DFT results

r²SCAN+rVV10 predicts that InP2S6 (space group R3) (at 300 K) has a median free path of the heat carriers of 41 nm, a median group speed of heat-conducting phonon modes of 2.3 km s⁻¹ and a median lifetime of the phonons responsible for heat conduction of 16 ps. r²SCAN+SOC gives MoO3 (space group P4/nmm) (remark: The undoped crystal's own electrons and holes change the coefficient by 10 μV/K or more up to 10²⁰ per cm³ at 300 K, up to 10²⁰ at 600 K and up to 10²¹ at 900 K, and the second set's often at heavier doping and lower temperature too. Those values, of which some even have their sign reversed, hang on the gap, and on giving electrons and holes the same relaxation time. r2SCAN usually makes a gap too narrow. HSE06 gives these bands a gap of 0.82 eV) an intrinsic carrier density at 300 K of 9.3e+18 cm⁻³, an intrinsic carrier density at 600 K of 5.5e+19 cm⁻³ and an intrinsic carrier density at 900 K of 1.2e+20 cm⁻³. r²SCAN+rVV10 gives alpha-SnSe (space group Pnma) a Sn–Se nearest-neighbor distance of 2.76 Å. r²SCAN+SOC predicts that SrAgBi (space group P63/mmc) (remark: The undoped crystal's own electrons and holes change the coefficient by 10 μV/K or more up to 10¹⁹ per cm³ at 300 K, up to 10²⁰ at 600 K and up to 10²⁰ at 900 K, and the second set's often at heavier doping and lower temperature too. Those values, of which some even have their sign reversed, hang on the overlap, and on giving electrons and holes the same relaxation time. r2SCAN can close a real gap) has an intrinsic conductivity normalised by the relaxation time τ at 300 K of 5.6 ×10¹⁸ per Ω m s, an intrinsic conductivity normalised by the relaxation time τ at 600 K of 9.9 ×10¹⁸ per Ω m s and an intrinsic conductivity normalised by the relaxation time τ at 900 K of 15 ×10¹⁸ per Ω m s. r²SCAN gives chalcopyrite AgAlSe2 a largest linear electro-optic coefficient of 2.64 pm/V, a maximum n³r of 39.7 pm/V and a highest n³r normalized by the relative permittivity in the field direction of 4.69 pm/V. r²SCAN predicts that La5YN6 (space group C2/m) (remark: has imaginary modes) has a min. phonon freq. (imag. as negative) of -205 cm-1 and a highest lattice vibrational frequency of 503 cm-1. r²SCAN+rVV10 gives α-TiNBr (space group Pmmn) (temp. 600 K) a lattice thermal conductivity along the a axis of 7.8 W/(m K), a lattice thermal conductivity along the b axis of 5.7 W/(m K) and a c-axis lattice thermal conductivity of 0.65 W/(m K). r²SCAN+U predicts that CaNiRuO6 (space group C2) (temp. 600 K) has a median free path of the heat carriers of 7.7 nm, a median group speed of heat-conducting phonon modes of 3.1 km s⁻¹ and a median lifetime of the phonons responsible for heat conduction of 2.2 ps.